First-principles data

RPBE//rev-vdW-DF2 run on decomposition of surface-bound NH3 to surface-bound NH2 and H on Mo(110) with 2.7 coadsorbed N(CH3)2 per nm², simulation cell of 1.12 nm² in the surface plane finished: activation energy from the adsorbed reactant = 0.66 eV, reverse activation energy relative to the separately adsorbed products = 1.65 eV, TS energy shift, covered minus clean surface, gas-referenced = 0.07 eV
r2SCAN run on cubic AlPt (space group P2_13), substitutional C (C_Al) in the off-centre configuration (remark: not checked against measurements) finished: formation energy relative to the most stable C site in the extreme Pt-rich limit, where a native defect has zero formation energy = 0.00 eV, formation energy relative to the most stable C site in the extreme Al-rich limit, where a native defect has zero formation energy = 2.02 eV, formation energy relative to the most stable C site, at the midpoint of the chemical potential range = 0.65 eV
r2SCAN+rVV10 run on a free-standing (001) film of 4 cation layers cut from polar orthorhombic (Pca21) HfO2, polar axis c, with 1 × (F⁻ added on the positive face and O replaced by F on the negative face) per 26 Å² cell (remark: not checked against measurements) finished: ECoN in cation layer 1 (numbered from the positive face of the polarization) = 5.4, ECoN in cation layer 2 (numbered from the positive face of the polarization) = 6.9, ECoN in cation layer 3 (numbered from the positive face of the polarization) = 6.6, ECoN in cation layer 4 (numbered from the positive face of the polarization) = 5.8
r2SCAN run on amorphous indium-gallium oxide (1:2 In:Ga), Ga atom (bonded to 4 O; 3.87 Å from the defect) at an O vacancy holding one H (charge -1; as H on metal; the missing O was bonded to 2 In and 2 Ga; nearest metals Ga at 1.9 Å, Ga at 2.4 Å, In at 2.5 Å, In at 2.6 Å and In at 2.7 Å) (remark: such values missed their lab check; a learned potential made the glass; metals trap two of the electrons, and in HSE06 such forms are almost never as stable as charge +1) finished: ⁷¹Ga QCC (C_Q) = 15.5 MHz, asymmetry η_Q of the quadrupole coupling tensor = 0.77
r2SCAN run on melt-quenched amorphous InGaZnO4 (quench rate 3 K/ps), In atom (bonded to 5 O; 2.83 Å from the defect) at an O vacancy holding one H (charge -1; as H on metal; the missing O was bonded to 2 Ga and 2 Zn; nearest metals Zn at 1.3 Å, Zn at 1.6 Å, Ga at 2.3 Å, In at 2.8 Å and Ga at 3.2 Å) (remark: not checked against measurements; a learned potential made the glass; it may ionize in a larger cell; metals trap two of the electrons, and in HSE06 such forms are almost never as stable as charge +1; without the cell's charged background, about 0.2 eV higher per unit of positive charge; with the core hole its sign may differ) finished: initial-state In 1s binding energy relative to the average for indium in the defect-free film = 0.10 eV, In 1s binding energy shift without final-state effects, relative to the same atom in the absence of the defect = 0.07 eV
ωB97M-V//ωB97X-D3(BJ) run on unimolecular gas-phase decomposition of IrO2(OH) to IrO2 + OH (remark: not checked against measurements) finished: BDE at 0 K = 3.43 eV
transition-state theory on r2SCAN+rVV10 run on clean tungsten (110) surface, reaction [C5H7O2]* + Ru(EtCp)2 → EtCp* + [C5H7O2]Ru(EtCp)* (Ru(EtCp)2 = bis(ethylcyclopentadienyl)ruthenium) at a full inhibitor layer of acetylacetone (enol) (bound by Hacac → C5H7O2* + ½ H2; 2.7 per nm²), surface cell area 1.48 nm², p = 10 Pa (remark: not checked against measurements; from a constrained structure, not a true saddle; with estimated vibrations) finished: log10 of the pre-exponential factor for the reaction from the adsorbed state in s⁻¹ at 250 °C = 12.6, lg(k/s⁻¹) for the reaction starting from the adsorbed state, 250 °C = -37.8
a mean-field microkinetic model on r2SCAN+rVV10//rev-vdW-DF2 (worse than guessing on published processes) run on thermal ALD of Ir on Ir(111) using sequential pulses of Ir(C2H4)2(acac), CH3CH2I and H2, doses: 10 Pa for 2 s then 100 Pa for 10 s then 100 Pa for 10 s, with 5 s purges, acac: acetylacetonate (remark: this model missed its lab check; the model has no sink for the precursor's carbon, so any that stays limits growth; no growth of Ir, with solid C favoured; that may be false, as this functional puts deposition too far uphill; not yet steady) finished: net areal density of Ir atoms added per cycle at 100 °C = 0.014 atoms/nm²
r2SCAN+rVV10 run on polar orthorhombic (Pca21) Hf0.5Zr0.5O2 with Y on 6.25% of the cation sites and F on 3.12% of the anion sites, stress-free, one quasi-random Hf15Zr15Y2O62F2 cell, uniform polarization reversal through the tetragonal structure (remark: this method missed its lab check; real films switch at far lower fields) finished: intrinsic coercive field from the maximum slope of the switching path, forward = 13.1 MV/cm, E_c (intrinsic, max. path slope, backward) = 12.4 MV/cm
PBEsol run on anatase TiO2:Sc,F (1 Sc replacing Ti, 1 F replacing O, 8-formula-unit cell), lowest arrangement found, stress-free, space group Cmm2, the ideal anatase cell's axes a ≤ b (remark: the same calculation in r2SCAN+rVV10 missed its lab check) finished: frequency of the a-polarised soft phonon = 67 cm^-1, soft-mode frequency along the b axis = 70 cm^-1, soft-mode frequency (E ∥ c) = 341 cm^-1, soft-mode fraction of the ionic dielectric constant along a = 0.12, relative weight of the soft mode in the phonon part of the permittivity (E ∥ b) = 0.15, soft-mode share of the c-axis lattice permittivity = 0.57
rev-vdW-DF2 run on TaCp(CO) adsorbed on Al-terminated Al3Ta(110) finished: net adsorbate charge (Bader partitioning of the electron density) = -1.70 e, adsorption-induced work function shift Δφ for a surface area of 1.4 nm² per adsorbate = -0.11 eV, harmonic ν_max of the adsorbate = 3157 cm^-1
scalar-relativistic r2SCAN run on Cr + Fe system (two neutral atoms in free space), lowest-energy state found, ratio of the interatomic potential to the unscreened nuclear repulsion (remark: not checked against measurements) finished: screening function at an interatomic distance of 1.1 Å = 0.00351, screening function at an interatomic distance of 1.2 Å = 0.00199, screening function at an interatomic distance of 1.3 Å = 0.00107, screening function at an interatomic distance of 1.4 Å = 0.000548, screening function at an interatomic distance of 1.5 Å = 0.000292, screening function at an interatomic distance of 1.6 Å = 0.000197
r2SCAN + Landauer transport run on the asymmetric 90.0° tilt grain boundary about [110], (-1 1 0)/(0 0 -1) in fcc Cu (remark: this method missed its lab check) finished: areal resistance = 0.168 fΩ m², mean electron reflectivity seen from the (-1 1 0) grain = 18.0 %, mean electron reflectivity seen from the (0 0 -1) grain = 14.0 %, Landauer conductance per unit area = 0.9558 ×10¹⁵ S/m²
rev-vdW-DF2 run on SiF2CH3* → SiFCH3* + F* on Ni/Si-terminated NiSi(111) (remark: this method missed its lab check) finished: activation energy from the adsorbed reactant = 0.61 eV
r2SCAN-D4//ωB97X-D3(BJ) run on the gas-phase ion-pair formation e⁻ + AlH2(AsH3) → AlH(AsH3)⁺ + H⁻ + e⁻ (remark: not checked against measurements) finished: thermochemical threshold E_th(0 K) = 8.72 eV
r2SCAN with HSE06 band edges run on beta-trisilicon tetranitride, cerium on the silicon site (CeSi) (remark: less sure for a partly filled d or f shell; the host's gap may be too narrow; not checked against measurements) finished: acceptor ionization energy (0/-) = 3.35 eV, charge-state transition level (0/-) under the CBM = 2.42 eV
LAK on r2SCAN geometries run on a-In–Ga–Zn–O with cation ratio In:Ga:Zn = 1:1:4, In atom (bonded to 6 O; 3.87 Å from the defect) at an O vacancy (charge 0; the missing O was bonded to 1 In and 3 Zn; nearest metals Zn at 1.5 Å, Zn at 1.7 Å, In at 1.9 Å, Zn at 2.5 Å and Zn at 3.6 Å) (remark: such values missed their lab check, which had only other elements; a learned potential made the glass) finished: ¹¹⁵In NQCC (C_Q) = 103 MHz
r2SCAN+rVV10 run on Br2 adsorbed on bare cubic TaN(100), distorted, coverage 0.65 per nm², reacted: split into 2 × Br (on Ta), 1 Br-Br bond opened (remark: the thin slab distorts; the surface is metastable, as it has a lower form) finished: shortest bond length between an Br atom of the adsorbate and an Ta atom of the surface = 2.55 Å
r2SCAN + harmonic transition-state theory run on PtAl2 (space group Fm-3m), H migration by the interstitial mechanism, no tunneling, under 1 bar of H2, as if the solution stayed dilute and no compound formed (remark: not checked against measurements; the saddle has a very soft mode, so its vibrations are rough) finished: base-10 logarithm of the permeability in atoms per meter per second at 100 °C = 7.9, base-10 logarithm of the permeability in atoms per meter per second at 400 °C = 13.2, base-10 logarithm of the permeability in atoms per meter per second at 800 °C = 15.7
PBEsol run on perfect crystal of fcc Rh, tension normal to (111) at 0 K, lateral lattice fixed, no shear, smallest cell so no slip is possible, tensile stress positive finished: normal traction at 0% strain = 0.0 GPa, normal traction at 3% strain = 15.3 GPa, normal traction at 6% strain = 26.5 GPa, normal traction at 9% strain = 34.3 GPa, normal traction at 12% strain = 39.4 GPa, normal traction at 15% strain = 42.5 GPa
LAK run on ZrCuGeAs (space group P4/nmm), r2SCAN structure finished: v_F (Fermi-surface average) = 7.33 ×10⁵ m/s
LDA run on polar orthorhombic (Pca21) HfO2 with Sr on 3.12% of the cation sites and compensating vacancies on 1.56% of the O sites, (001) layer, 0% biaxial strain, one quasi-random Hf31SrO63 structure, lowest polarization-inversion path found with no constraint on the path, 32 formula units (remark: not checked against measurements) finished: polarisation switching barrier = 35.3 meV per formula unit
r2SCAN-D4//ωB97X-D3(BJ) run on gas-phase dissociative electron attachment e⁻ + CH2(SiMe3)2 → (CH3)3SiCH2Si(CH2)(CH3)2 + H⁻, parent molecule: bis(trimethylsilyl)methane (remark: not checked against measurements) finished: thermochemical threshold E_th(0 K) = 3.41 eV
r2SCAN run on a-In–Ga–Zn–O with cation ratio In:Ga:Zn = 1:2:1, O atom (neighbours Zn at 1.96 Å (which has 5 O), In at 2.06 Å (4 O), In at 2.10 Å (6 O); 3.04 Å from the defect) at an O vacancy holding one H (charge 0; as H on metal; the missing O was bonded to 2 In and 1 Ga; nearest metals Zn at 1.7 Å, Ga at 1.9 Å, In at 2.4 Å, In at 2.5 Å and In at 3.8 Å) (remark: not checked against measurements; a learned potential made the glass; it may ionize in a larger cell; this form is never the stable one in HSE06) finished: ¹⁷O Fermi contact term = -13.0 MHz, smallest-magnitude principal value of the ¹⁷O hyperfine tensor = -7.1 MHz, intermediate-magnitude ¹⁷O A-tensor principal component = -7.2 MHz, principal value of A(¹⁷O) with the largest magnitude = -24.5 MHz